Within HSE06 (partly with r2SCAN force constants) + T-matrix and Boltzmann transport, a substitutional La impurity at the C site in 4H-SiC (4H polytype, hexagonal (h) C site, charge +2, 1 unpaired electron, La relaxed off the site, no free-carrier scattering, averaged over directions) (remark: the same calculation in r2SCAN missed its lab check on dopants that give free carriers; the defect's scattering is probably a little low; leaves out scattering by the defect's spin or reorientation; from a small supercell, whose images affect the defect strongly) is found to have a defect concentration giving ΔκL/κL,0 = −10% at room temperature of 1.1e+18 cm^-3 and a defect concentration giving ΔκL/κL,0 = −50% at room temperature of 2.1e+19 cm^-3.

A substitutional Ti impurity at the Al site in cubic AlSb (charge -1, 2 unpaired electrons, no free-carrier scattering) was studied in PBEsol (partly with r2SCAN force constants) + T-matrix and Boltzmann transport (remark: the same calculation in r2SCAN missed its lab check on dopants that give free carriers; the defect's scattering is probably a little low; leaves out scattering by the defect's spin or reorientation), where its defect concentration giving ΔκL/κL,0 = −10% at room temperature equals 7.2e+18 cm^-3 and its defect concentration giving ΔκL/κL,0 = −50% at room temperature equals 1.2e+20 cm^-3.

A substitutional Cd impurity at the In site in ZB InAs (charge -1, no free-carrier scattering) was studied in HSE06 (partly with r2SCAN force constants) + T-matrix and Boltzmann transport (remark: the same calculation in r2SCAN missed its lab check on dopants that give free carriers; the defect's scattering is probably a little low), where its defect concentration giving ΔκL/κL,0 = −10% at room temperature equals 4.6e+19 cm^-3.

Within HSE06 (partly with r2SCAN force constants) + T-matrix and Boltzmann transport, C on Zn's site in zinc-blende ZnSe in F-43m (neutral) (remark: the same calculation in r2SCAN missed its lab check; from a small supercell, whose images affect the defect strongly) is found to have a defect concentration giving ΔκL/κL,0 = −10% at room temperature of 5e+18 cm^-3 and a defect concentration giving ΔκL/κL,0 = −50% at room temperature of 9.5e+19 cm^-3.

A substitutional H impurity at the P site in c-BP (charge -1, 1 unpaired electron, H relaxed off the site, no free-carrier scattering) was studied in r2SCAN + T-matrix and Boltzmann transport (remark: this method missed its lab check on dopants that give free carriers; leaves out scattering by the defect's spin or reorientation), where its defect concentration giving ΔκL/κL,0 = −10% at room temperature equals 3e+18 cm^-3 and its defect concentration giving ΔκL/κL,0 = −50% at room temperature equals 4e+19 cm^-3.

Within HSE06 (partly with r2SCAN force constants) + T-matrix and Boltzmann transport, a substitutional Ni impurity at the Al site in wurtzite AlN in P6₃mc (charge -1, 2 unpaired electrons, no free-carrier scattering, averaged over directions) (remark: the same calculation in r2SCAN missed its lab check on dopants that give free carriers; the defect's scattering is probably a little low; leaves out scattering by the defect's spin or reorientation; from a small supercell, whose images affect the defect strongly; the force constants are rough) is found to have a defect concentration giving ΔκL/κL,0 = −10% at room temperature of 2.3e+18 cm^-3 and a defect concentration giving ΔκL/κL,0 = −50% at room temperature of 4.3e+19 cm^-3.

Within PBEsol (partly with r2SCAN force constants) + T-matrix and Boltzmann transport, a substitutional K impurity at the Zn site in wurtzite ZnO in P6₃mc (charge -1, no free-carrier scattering, averaged over directions) (remark: the same calculation in r2SCAN missed its lab check on dopants that give free carriers; the defect's scattering is probably a little low) is found to have a defect concentration giving ΔκL/κL,0 = −10% at room temperature of 1.2e+19 cm^-3 and a defect concentration giving ΔκL/κL,0 = −50% at room temperature of 2.3e+20 cm^-3.

A substitutional Cl impurity at the P site in zinc-blende InP in F4̄3m (neutral, Cl relaxed off the site, like an interstitial beside a vacancy) was studied in HSE06 (partly with r2SCAN force constants) + T-matrix and Boltzmann transport (remark: the same calculation in r2SCAN missed its lab check; rough, as an atom is too loosely held to be harmonic), where its defect concentration giving ΔκL/κL,0 = −10% at room temperature equals 4.3e+17 cm^-3 and its defect concentration giving ΔκL/κL,0 = −50% at room temperature equals 9.5e+18 cm^-3.

A N interstitial defect in alpha-Al₂O₃ (charge +3, no free-carrier scattering, averaged over directions) was studied in PBEsol (partly with r2SCAN force constants) + T-matrix and Boltzmann transport (remark: the same calculation in r2SCAN missed its lab check on dopants that give free carriers; the defect's scattering is probably a little low), where its defect concentration giving ΔκL/κL,0 = −10% at room temperature equals 2.4e+19 cm^-3 and its defect concentration giving ΔκL/κL,0 = −50% at room temperature equals 4.1e+20 cm^-3.

Within HSE06 (partly with r2SCAN force constants) + T-matrix and Boltzmann transport, a substitutional Co impurity at the Ga site in wurtzite GaN in P6₃mc (charge +2, no free-carrier scattering, averaged over directions) (remark: the same calculation in r2SCAN missed its lab check on dopants that give free carriers; the defect's scattering is probably a little low; the change in the bonds probably reaches beyond the atoms calculated; from a small supercell, whose images affect the defect strongly) is found to have a defect concentration giving ΔκL/κL,0 = −10% at room temperature of 1.4e+19 cm^-3 and a defect concentration giving ΔκL/κL,0 = −50% at room temperature of 3.5e+20 cm^-3.

Within r2SCAN + T-matrix and Boltzmann transport, a Pt interstitial defect in zinc-blende GaAs (neutral) (remark: this method missed its lab check; rough, as an atom is too loosely held to be harmonic) is found to have a defect concentration giving ΔκL/κL,0 = −10% at room temperature of 3.4e+18 cm^-3 and a defect concentration giving ΔκL/κL,0 = −50% at room temperature of 5.5e+19 cm^-3.

Br on O's site in ZnInGaO4 in R3m (ordered model, (1 Ga + 3 Zn)-coordinated O site, charge +1, no free-carrier scattering, averaged over directions) was studied in PBEsol (partly with r2SCAN force constants) + T-matrix and Boltzmann transport (remark: the same calculation in r2SCAN missed its lab check on dopants that give free carriers; the defect's scattering is probably a little low; the real, disordered material conducts heat much less well), where its defect concentration giving ΔκL/κL,0 = −10% at room temperature equals 2.5e+19 cm^-3 and its defect concentration giving ΔκL/κL,0 = −50% at room temperature equals 8.1e+20 cm^-3.